Computed values

PBEsol+D3 gives ZnCd₃Hg₂S₄Se₂ (space group P1) (remark: doubtful: it includes the strain energy of another functional's geometry) an energy of mixing from Cd3Hg3S4Se2 and Zn3Cd3S4Se2 in the P1 structure of -7.350 meV/atom.
LDA predicts that Ca₅LaN₄ (space group C2/m) has a volume of 19.6 Å³ per atom.
r2SCAN gives the TiPdNiAu(100) surface (space group I-4m2) (11.5 Å film) a mean distance to the nearest neighbour of 2.622 Å, a distance between the film's outermost nuclei of 9.933 Å and a shortest distance between two atoms of 2.496 Å.
PET-MAD-S 1.6 (machine-learned potential) gives the ordered Cd₀.₄Hg₀.₄Zn₀.₂Se(100) surface (space group I-4m2) (4.2 Å film) a surface energy of 0.26 J/m².
r2SCAN gives Nb substituting for Ta in D022 TaPd3 (space group I4/mmm) (1 in 9) a lattice constant a of 3.895 Å, a lattice constant c of 8.011 Å, a mean distance from the doped site to its 12 nearest neighbours of 2.786 Å and a change in volume per atom of 0.060 %.
r2SCAN predicts that substitutional Ge on the P site in SrAgP (space group P6₃/mmc) (1 in 8) has a lattice constant a of 4.403 Å, a lattice constant c of 8.448 Å, a mean distance from the doped site to its 3 nearest neighbours of 2.570 Å and a change in volume per atom of 1.377 %.
HSE06 predicts that ordered Sr₀.₅Ca₁.₅Ge (space group Pmc2₁) has a computed band gap of 0.83 eV.
r2SCAN predicts that H substituting for O (site 2 of 3) in Bi2Ge2O7 (space group C2/m) (1 in 21) has a lattice constant a of 7.333 Å, a lattice constant b of 8.892 Å, a lattice constant c of 5.055 Å, a mean distance from the doped site to its nearest neighbour of 1.563 Å and a change in volume per atom of 0.439 %.
HSE06 predicts that the MgHfO₃(10-11) surface (space group R-3) (13.1 Å film) has a mean distance to the nearest neighbour of 1.987 Å, a distance between the film's outermost nuclei of 12.32 Å and a shortest distance between two atoms of 1.883 Å.
r2SCAN+SOC gives the CsZnAs(11-20) surface (space group P-6m2) (8.4 Å film) a surface energy of 0.33 J/m².
HSE06 predicts that Ba₂SrS₃ (space group Immm) has a computed smallest direct gap of 3.358 eV.
optPBE-vdW predicts that ZrNbMn2 (space group P4/mmm) has a density of states within about 0.2 eV of the Fermi level of 0.832 states/eV per atom, a mean Fermi velocity of 3.744 10⁵ m/s, a spin polarisation near the Fermi level of -18.52 % and a largest spin moment on one atom of 0.216 μB.
LDA gives a neutral Cl interstitial in K₃YCl₆ (space group R-3) (30-atom cell) a computed widest gap near the Fermi level of 3.975 eV and a computed gap between filled and empty levels of 0.569 eV.
r2SCAN gives a neutral N-site vacancy in LaNi₂GeN (space group C2/c) (30-atom cell, from the pure elements) a defect formation energy of 1.36 eV.
rVV10 predicts that MoBr₂Cl₂ (space group C2/m) has a density of states within about 0.4 eV of the Fermi level of 0.428 states/eV per atom, a spin polarisation near the Fermi level of 58.50 %, a shear modulus (Hill average) of 11.09 GPa, a Young's modulus (Hill average) of 29.02 GPa, a highest zone-centre vibration of the computed cell of 352.3 cm⁻¹ and a largest spin moment on one atom of 0.686 μB.
HSE06+D3(BJ) predicts that ordered PtS₀.₄Se₀.₆Te (space group P3m1) has a density of states within about 0.4 eV of the Fermi level of 0.236 states/eV per atom.
PBEsol predicts that WIrCo₂ (space group Cmcm) has a longitudinal speed of sound in a polycrystal of 5.723 km/s, a transverse speed of sound in a polycrystal of 3.128 km/s and an elastic Debye temperature of 450.2 K.
HSE06 gives the (100) surface of GdCu2Ge2 (space group I4/mmm) (6.0 Å film) a computed band gap of 0.00 eV.
vdW-DF3-opt1 predicts that the Y₂ScRh₃(100) surface (space group Cmmm) (9.4 Å film) (remark: doubtful: it includes the strain energy of another functional's geometry) has a surface energy of 1.61 J/m².
r2SCAN predicts that Co13Ni3 (space group Amm2) has a lattice constant a of 4.932 Å, a lattice constant b of 8.015 Å and a lattice constant c of 8.595 Å.
PET-OMat-S (machine-learned potential) predicts that substitutional Mg on the Ti site in TiPtPd (space group Pnma) (1 in 8) has a substitution energy of 0.67 eV.
WC predicts that MgCoF₄ (space group Cmmm) (under +1% of biaxial strain in the (001) plane ({001} on the underlying tetragonal axes)) has a computed widest gap near the Fermi level of 0.734 eV and a computed gap between filled and empty levels of 0.333 eV.
r2SCAN predicts that the Cs₂SeCl₆(110) surface (space group Fm-3m) (14.5 Å film) has a computed band gap of 2.87 eV.
HSE06 predicts that a sheet of PbSnSe2 (remark: doubtful) has an electron affinity of 4.76 eV.